Simulation summary

Formula, System, Method, Remark, Result
amorphous Ga-Zn-O with Ga:Zn = 1:1, "Zn atom (with a share of the trapped electrons; neighbours O at 2.02, 2.03 and 2.47 Å; nearest metal Zn at 2.41 Å; 2.78 Å from the defect) at interstitial H (charge -1; as a hydroxyl; nearest metals Ga at 2.5 Å, Ga at 2.5 Å, Zn at 2.5 Å, Zn at 2.6 Å and Zn at 2.8 Å)", LAK ΔSCF on r²SCAN geometries, "not checked against measurements; a learned potential made the glass; metals trap two of the electrons, and in HSE06 such forms are almost never as stable as charge +1; without the cell's charged background, about 0.2 eV higher per unit of positive charge", core-level Zn 2p binding-energy shift (relative to its element's mean in the defect-free film) -0.14 eV
amorphous SiO2 on amorphous InGaZnO4, Zn atom (bonded to 5 O at 1.98 to 2.30 Å; 2.7 Å from the defect's centre; 0.2 Å into the amorphous InGaZnO4 from the interface) at an O vacancy with added F (charge +1; 2.1 Å into the amorphous SiO2 from the interface) in a stack, r²SCAN ΔSCF on HSE06 geometries, atoms' shifts narrowly missed their lab check; one small model of the interface; includes a wider rearrangement of the stack; atoms move off their sites, core-level Zn 2p binding-energy shift (relative to the same atom without the defect) 0.58 eV
amorphous In-Zn-O with In:Zn = 1:1, "Zn atom (neighbours O at 1.91, 1.94, 2.03 and 2.03 Å; nearest metal Zn at 2.94 Å; 4.0 Å from the defect) at an O vacancy (charge +2; the missing O was bonded to 4 In; nearest metals In at 2.1 Å, In at 2.3 Å, In at 2.6 Å, In at 2.7 Å and Zn at 3.0 Å)", r²SCAN ΔSCF, "not checked against measurements; a learned potential made the glass; includes a lasting rearrangement of the glass; without the cell's charged background, about 0.2 eV higher per unit of positive charge", core-level Zn 2p binding-energy shift (relative to its element's mean in the defect-free film) -0.04 eV
amorphous In-Ga-Zn oxide (In:Ga:Zn = 1:1:4), "Zn atom (neighbours O at 1.91 and 1.93 Å; H at 1.64 Å; nearest metal Zn at 2.57 Å; 1.64 Å from the defect) at an O vacancy holding one H (charge -1; as H on metal; the missing O was bonded to 4 Zn; nearest metals Zn at 1.1 Å, Zn at 1.6 Å, Zn at 2.2 Å, Zn at 3.2 Å and Zn at 3.3 Å)", LAK ΔSCF on r²SCAN geometries, "not checked against measurements; a learned potential made the glass; metals trap two of the electrons, and in HSE06 such forms are almost never as stable as charge +1; includes a lasting rearrangement of the glass; without the cell's charged background, about 0.2 eV higher per unit of positive charge", core-level Zn 2p binding-energy shift (relative to its element's mean in the defect-free film) 0.21 eV
amorphous In-Ga-Zn-O (In:Ga:Zn = 3:1:2), "Zn atom (neighbours O at 1.94, 2.04, 2.16 and 2.21 Å; H at 1.66 Å; nearest metal Zn at 2.90 Å; 1.66 Å from the defect) at interstitial H (charge -1; as H on metal; nearest metals Zn at 1.7 Å, In at 2.0 Å, Ga at 2.9 Å, Zn at 2.9 Å and Zn at 3.2 Å)", r²SCAN ΔSCF, "not checked against measurements; a learned potential made the glass; usually not the lowest form at this charge; without the cell's charged background, about 0.2 eV higher per unit of positive charge", core-level Zn 2p binding-energy shift (relative to its element's mean in the defect-free film) 0.25 eV
amorphous Ga-Zn-O with Ga:Zn = 1:5, "Zn atom (neighbours O at 1.94, 2.10 and 2.13 Å; H at 1.68 Å; nearest metal Zn at 2.71 Å; 1.68 Å from the defect) at interstitial H (charge -1; as H on metal; nearest metals Zn at 1.7 Å, Zn at 2.0 Å, Zn at 2.2 Å, Zn at 3.0 Å and Ga at 3.2 Å)", LAK ΔSCF on r²SCAN geometries, "not checked against measurements; a learned potential made the glass; usually not the lowest form at this charge; without the cell's charged background, about 0.2 eV higher per unit of positive charge", core-level Zn 2p binding-energy shift (relative to its element's mean in the defect-free film) 0.03 eV
amorphous In-Ga-Zn-O (In:Ga:Zn = 2:1:1), "Zn atom (with a share of the trapped electrons; neighbours O at 1.88, 2.04 and 2.25 Å; nearest metal In at 2.86 Å; 1.59 Å from the defect) at an O vacancy (charge 0; the missing O was bonded to 2 In and 2 Zn; nearest metals Zn at 1.6 Å, In at 1.9 Å, In at 2.2 Å, Zn at 2.4 Å and In at 3.5 Å)", LAK ΔSCF on r²SCAN geometries, not checked against measurements; a learned potential made the glass, core-level Zn 2p binding-energy shift (relative to its element's mean in the defect-free film) 0.46 eV
low-density non-crystalline InGaZnO₄ (mass density 5.24 g/cm³), "Zn atom (with a share of the trapped electrons; neighbours O at 1.93 and 1.96 Å; nearest metal In at 2.60 Å; 1.67 Å from the defect) at an O vacancy (charge 0; the missing O was bonded to 1 In, 1 Ga and 1 Zn; nearest metals Zn at 1.7 Å, In at 1.7 Å, Ga at 2.8 Å, In at 3.1 Å and Ga at 3.3 Å)", HSE06 ΔSCF on r²SCAN geometries, not checked against measurements; a learned potential made the glass, core-level Zn 2p binding-energy shift (relative to its element's mean in the defect-free film) 0.18 eV
amorphous In-Ga-Zn-O (In:Ga:Zn = 2:1:2), nearest metal to an H on metal at interstitial H (charge -1), HSE06 ΔSCF on r²SCAN geometries, "not checked against measurements; a learned potential made the glass; without the cell's charged background, about 0.2 eV higher per unit of positive charge; some sites include a lasting rearrangement of the glass; most sites probably have a lower form", "core-level Zn 2p binding-energy shift (relative to its element's mean in the defect-free film, mean over 9 sites where that is Zn) -0.19 eV; core-level Zn 2p binding-energy shift (relative to its element's mean in the defect-free film, lowest of 9 sites where that is Zn) -0.78 eV; core-level Zn 2p binding-energy shift (relative to its element's mean in the defect-free film, highest of 9 sites where that is Zn) 0.34 eV"
amorphous InGaZn₄O₇ with an amorphous Al₂O₃ overlayer, Zn atom (bonded to 3 O at 1.86 to 1.94 Å; 3.4 Å from the defect's centre; 1.8 Å into the amorphous InGaZn4O7 from the interface) at an O vacancy with 2 N in place of 2 O beside it (charge +2; 1.2 Å into the amorphous Al2O3 from the interface) in a stack, PBEsol ΔSCF on HSE06 geometries, atoms' shifts narrowly missed their lab check; one small model of the interface; includes a wider rearrangement of the stack, core-level Zn 2p binding-energy shift (relative to the mean line inside the amorphous InGaZn4O7 without the defect) 0.75 eV; initial-state part of the Zn 2p shift (relative to the mean line inside the amorphous InGaZn4O7 without the defect) 0.85 eV; final-state (screening) part of the Zn 2p shift (relative to the mean line inside the amorphous InGaZn4O7 without the defect) -0.10 eV
amorphous In-Ga-Zn-O (In:Ga:Zn = 2:3:1), "Zn atom (neighbours O at 1.90, 1.92, 1.96 and 2.09 Å; nearest metal Ga at 2.99 Å), sample 1, generated by quenching, no defect introduced", r²SCAN ΔSCF, not checked against measurements; a learned potential made the glass, core-level Zn 2p binding-energy shift (relative to its element's mean in the defect-free film) 0.15 eV
zinc oxide, "substitutional Os on the Zn site, charge +2, atom: Zn with 3 O at 1.90 Å, 5.3 Å from the defect", HSE06 ΔSCF on r²SCAN geometries, "such values missed their lab check, which had only other elements", core-level Zn 2p binding-energy shift (relative to the perfect crystal) 1.47 eV
amorphous In-Zn oxide (In:Zn = 1:3), "Zn atom (neighbours O at 1.97, 1.98 and 1.99 Å; H at 1.63 Å; nearest metal Zn at 2.87 Å; 1.63 Å from the defect) at interstitial H (charge -1; as H on metal; nearest metals Zn at 1.6 Å, Zn at 1.7 Å, Zn at 2.6 Å, Zn at 2.6 Å and Zn at 2.8 Å)", LAK ΔSCF on r²SCAN geometries, "not checked against measurements; a learned potential made the glass; usually not the lowest form at this charge; includes a lasting rearrangement of the glass; without the cell's charged background, about 0.2 eV higher per unit of positive charge", core-level Zn 2p binding-energy shift (relative to its element's mean in the defect-free film) 0.34 eV
amorphous Ga-Zn-O with Ga:Zn = 1:2, "Zn atom (neighbours O at 1.92, 1.94, 1.97 and 2.17 Å; nearest metal Ga at 2.91 Å; 2.41 Å from the defect) at interstitial H (charge +1; as a hydroxyl; nearest metals Zn at 2.3 Å, Zn at 2.4 Å, Ga at 2.5 Å, Zn at 2.5 Å and Zn at 2.6 Å)", LAK ΔSCF on r²SCAN geometries, "not checked against measurements; a learned potential made the glass; without the cell's charged background, about 0.2 eV higher per unit of positive charge", core-level Zn 2p binding-energy shift (relative to its element's mean in the defect-free film) 0.73 eV
amorphous In-Ga-Zn-O (In:Ga:Zn = 5:1:3), "Zn atom (neighbours O at 1.90, 1.94, 1.99 and 2.02 Å; nearest metal Zn at 2.95 Å; 2.53 Å from the defect) at interstitial H (charge +1; as a hydroxyl; nearest metals Ga at 2.4 Å, Zn at 2.5 Å, Zn at 2.6 Å, Zn at 3.1 Å and Ga at 3.2 Å)", r²SCAN ΔSCF, "not checked against measurements; a learned potential made the glass; includes a lasting rearrangement of the glass; without the cell's charged background, about 0.2 eV higher per unit of positive charge", core-level Zn 2p binding-energy shift (relative to its element's mean in the defect-free film) 0.05 eV
amorphous In-Ga-Zn-O (In:Ga:Zn = 10:1:1), "Zn atom (neighbours O at 1.90, 1.93, 1.93 and 2.01 Å; nearest metal In at 2.96 Å), sample 1, generated by quenching, no defect introduced", HSE06 ΔSCF on r²SCAN geometries, not checked against measurements; a learned potential made the glass, core-level Zn 2p binding-energy shift (relative to its element's mean in the defect-free film) -0.23 eV
amorphous In-Zn oxide (In:Zn = 1:2), "Zn atom (neighbours O at 1.88, 2.00 and 2.01 Å; H at 1.65 Å; nearest metal Zn at 2.70 Å; 1.65 Å from the defect) at interstitial H (charge -1; as H on metal; nearest metals Zn at 1.6 Å, In at 1.9 Å, Zn at 2.7 Å, Zn at 2.8 Å and Zn at 2.8 Å)", HSE06 ΔSCF on r²SCAN geometries, "not checked against measurements; a learned potential made the glass; the structure isn't a minimum in HSE06; usually not the lowest form at this charge; without the cell's charged background, about 0.2 eV higher per unit of positive charge", core-level Zn 2p binding-energy shift (relative to its element's mean in the defect-free film) 0.26 eV
amorphous In₃GaZn₂O₈ with an amorphous HfO₂ overlayer, Zn atom (bonded to 3 O at 1.98 to 2.13 Å and 1 Ga at 2.48 Å; 3.0 Å from the defect's centre; 1.3 Å into the amorphous In3GaZn2O8 from the interface) at an O vacancy with added H (charge +1; 0.4 Å into the amorphous HfO2 from the interface) in a stack, PBEsol ΔSCF on HSE06 geometries, atoms' shifts narrowly missed their lab check; one small model of the interface; atoms move off their sites; the passivant doesn't stay bonded at the defect, core-level Zn 2p binding-energy shift (relative to the same atom without the defect) 0.38 eV; initial-state part of the Zn 2p shift (relative to the same atom without the defect) 0.83 eV; final-state (screening) part of the Zn 2p shift (relative to the same atom without the defect) -0.45 eV
amorphous In-Ga-Zn-O (In:Ga:Zn = 5:1:6), "Zn atom (with a share of the trapped electrons; neighbours O at 1.99, 2.00 and 2.01 Å; nearest metal Ga at 2.54 Å; 1.72 Å from the defect) at an O vacancy (charge 0; the missing O was bonded to 1 In, 1 Ga and 1 Zn; nearest metals Ga at 1.5 Å, Zn at 1.7 Å, In at 2.4 Å, Zn at 3.2 Å and In at 3.7 Å)", HSE06 ΔSCF on r²SCAN geometries, not checked against measurements; a learned potential made the glass, core-level Zn 2p binding-energy shift (relative to its element's mean in the defect-free film) -0.24 eV